DFT results

The reaction SiH(NMe2)3 → SiH(NMe2)2* + NMe2* (SiH(NMe2)3 = tris(dimethylamino)silane) at a full inhibitor layer of butanethiol (bound by BuSH → C4H9S* + ½ H2; 6.1 per nm²) on bare W(110) (1.48 nm² cell, gas at 10 Pa) was studied in transition-state theory on rev-vdW-DF2//r2SCAN+rVV10 (remark: not checked against measurements; from a constrained structure, not a true saddle; the final products' energy is unknown; with estimated vibrations), where its log₁₀ of the net reaction rate per surface site (s⁻¹) at 150 °C, side reactions ignored equals -115.1, its log₁₀ of the net reaction rate per surface site (s⁻¹) at 250 °C, side reactions ignored equals -93.9 and its log₁₀ of the net reaction rate per surface site (s⁻¹) at 350 °C, side reactions ignored equals -79.5.
Within transition-state theory on rev-vdW-DF2//r2SCAN+rVV10, the reaction GaMe3 → C3H8Ga* + H* (by C-H scission, on the surface's metal atoms; GaMe3 = trimethylgallium) at a full inhibitor layer of aniline (bound by aniline → C6H6N* + ½ H2; 4.5 per nm²) on pristine TiN(100) (1.78 nm² cell, gas at 10 Pa) (remark: not checked against measurements; assumes that the H is carried off; from a constrained structure, not a true saddle; other bonds change too; with estimated vibrations) is found to have a log₁₀ of the net reaction rate per surface site (s⁻¹) at 150 °C, side reactions ignored of -21.3, a log₁₀ of the net reaction rate per surface site (s⁻¹) at 250 °C, side reactions ignored of -17.6 and a log₁₀ of the net reaction rate per surface site (s⁻¹) at 350 °C, side reactions ignored of -15.1.